Computed values

## O diffusion along the coincidence interface of Ir(111) with O-terminated α-quartz SiO2(0001), matched at 13:4 surface cells, rotated by 13.9°, SiO2 strained by -0.4% and -0.4%
r2SCAN results
remark: this method missed its lab check; an idealized interface
relative stability of substitutional O (energy above the lowest-energy O state there): 0.13 eV

## O diffusion along the Σ7 (321)[-111] symmetric tilt grain boundary in fcc Au
PBEsol results
remark: the same calculation in r2SCAN missed its lab check
relative stability of substitutional O (energy above the lowest-energy O state there): 0.14 eV
energy of the O interstitial relative to the lowest-energy O configuration there: 0.00 eV

## O diffusion along the coincidence interface of Ir(111) with bcc Ta(110), matched at 6:5 surface cells, rotated by 19.5°, Ta strained by 0.8% and -1.3%
RPBE results
remark: the same calculation in r2SCAN missed its lab check; an idealized interface; metastable, as the host can rebuild around the defect
relative stability of substitutional O (energy above the lowest-energy O state there): 0.25 eV

## O diffusion along the (11-21)[1-100] symmetric tilt grain boundary in hcp Ti
r2SCAN results
remark: this method missed its lab check
relative stability of substitutional O (energy above the lowest-energy O state there): 2.30 eV
energy of the O interstitial relative to the lowest-energy O configuration there: 0.00 eV

## O diffusion along the coincidence interface of Cu(111) with C-terminated 3C-SiC(-1-1-1), matched at 13:9 surface cells, rotated by 13.9°, SiC strained by -1.4% and -1.4%
r2SCAN results
remark: this method missed its lab check; an idealized interface
relative stability of substitutional O (energy above the lowest-energy O state there): 0.00 eV
energy of the O interstitial relative to the lowest-energy O configuration there: 0.29 eV

## bcc W Σ9 (221)[1-10] symmetric tilt grain boundary, O diffusion
PBEsol results
remark: the same calculation in r2SCAN missed its lab check
relative stability of substitutional O (energy above the lowest-energy O state there): 0.75 eV
energy of the O interstitial relative to the lowest-energy O configuration there: 0.00 eV